Calculated properties

Q: What does AM05 give for the (010) surface of Ba2LaNbO6 (space group C2/m) (12.3 Å film)?
A: The CBM depth below vacuum is 1.66 eV.